Computed values

Boltzmann equation in PET-MAD, on a structure that the potential relaxed and DFT didn't run on orthorhombic TaHfKRbON3 [Pbca], temperature: 300 finished: coherence (tunnelling) conductivity normalised to total κ_L at 300 K (BTE, MLIP force constants) = 50.02 %, four-phonon scattering fraction for heat-carrying phonons at 300 K (BTE, MLIP) = 18.9 %, MLIP-BTE mean free path Λ_50 at 50% thermal conductivity accumulation at 300 K = 3.4 nm, phonon thermal conductivity along a at 300 K from the BTE with MLIP force constants = 0.94 W/m·K, lattice thermal conductivity along the b axis at 300 K from the Boltzmann transport equation with a machine-learning potential = 0.98 W/m·K, lattice thermal conductivity along the c axis at 300 K (BTE, MLIP) = 1.10 W/m·K